Formula, Space group, Theory, Result
ZrTa2Ir9, "P4/mmm, no. 123", r2SCAN, mean Bader charge (Zr) 1.86 e; mean Bader charge (Ta) 1.80 e; mean Bader charge (Ir) -0.61 e
Ge2SbO6, "C2/c, no. 15", r2SCAN, mean Bader charge (Ge) 2.51 e; mean Bader charge (Sb) 2.56 e; mean Bader charge (O) -1.26 e
Mg4Ir2GeSi, P-6m2, r2SCAN, mean Bader charge (Mg) 1.56 e; mean Bader charge (Ir) -3.10 e; mean Bader charge (Ge) -0.21 e; mean Bader charge (Si) 0.17 e
K7SrBi2B15O30, R32, r2SCAN, mean Bader charge (K) 0.89 e; mean Bader charge (Sr) 1.69 e; mean Bader charge (Bi) 2.08 e; mean Bader charge (B) 2.41 e; mean Bader charge (O) -1.61 e
Sr5As4, Cmce, r2SCAN+rVV10, mean Bader charge (Sr) 1.38 e; mean Bader charge (As) -1.73 e
MnIr4Al3, "Pmmm, no. 47", r2SCAN, mean Bader charge (Mn) 0.96 e; mean Bader charge (Ir) -1.94 e; mean Bader charge (Al) 2.27 e
Zr5Co2Ir, "I4/mcm, no. 140", r2SCAN, mean Bader charge (Zr) 1.26 e; mean Bader charge (Co) -1.71 e; mean Bader charge (Ir) -2.91 e
KBS2O8, "P4/ncc, no. 130", r2SCAN, mean Bader charge (K) 0.92 e; mean Bader charge (B) 2.45 e; mean Bader charge (S) 4.06 e; mean Bader charge (O) -1.44 e
CoPtCl6, C2/c, r2SCAN+U+rVV10, mean Bader charge (Co) 1.26 e; mean Bader charge (Pt) 1.07 e; mean Bader charge (Cl) -0.39 e
La2Pd4GaP3, P-4m2, r2SCAN, mean Bader charge (La) 1.63 e; mean Bader charge (Pd) -0.45 e; mean Bader charge (Ga) 0.32 e; mean Bader charge (P) -0.59 e
BaEuCu2Sb2, "P-3m1, no. 164", r2SCAN+rVV10, mean Bader charge (Ba) 1.28 e; mean Bader charge (Eu) 1.35 e; mean Bader charge (Cu) -0.25 e; mean Bader charge (Sb) -1.06 e
Hf2Rh3Pt3, "Pmmm, no. 47", r2SCAN, mean Bader charge (Hf) 1.89 e; mean Bader charge (Rh) -0.44 e; mean Bader charge (Pt) -0.82 e